Computed values

Mg₂Sb₂Se₅S, 2D form by PBE (remark: doubtful: the cell and its end members may not have kept one structure) → E_mix (reference: MgSbSe₃ and MgSbS₃ sheets of the same type) -0.016 meV/atom